We ran r2SCAN meta-GGA on Rb3RhO4 [I4/mmm, No. 139] and found that its mass per unit volume is 4.479 g cm⁻³, its mean nearest-neighbour (NN) spacing is 2.252 Å, its lattice parameter along the a axis is 6.547 Å, its c is 7.323 Å and its mean first-shell distance ⟨R⟩ for the Rb site is 2.945 Å.
When Ir3Ni [P4/mmm, No. 123] is calculated with DFT (PBEsol), the mass per unit volume is 20.02 g cm⁻³, the mean nearest-neighbour (NN) spacing is 2.606 Å, the lattice parameter along the a axis is 2.692 Å, the c is 7.274 Å and the average distance from the Ir site to its 12 nearest neighbors is 2.665 Å.
We ran r2SCAN meta-GGA on InGa4P3Bi2 [R3m] and found that its mass per unit volume is 5.827 g cm⁻³, its mean nearest-neighbour (NN) spacing is 2.490 Å, its lattice parameter along the a axis is 4.167 Å, its c is 51.42 Å and its average distance from the P site to its 4 nearest neighbors is 2.495 Å.
When CdZn5O6 [P3m1, No. 156] is calculated with r2SCAN meta-GGA, the mass per unit volume is 5.895 g cm⁻³, the mean nearest-neighbour (NN) spacing is 1.986 Å, the lattice parameter along the a axis is 3.284 Å, the c is 16.15 Å and the average distance from the Cd site to its 4 nearest neighbors is 2.166 Å.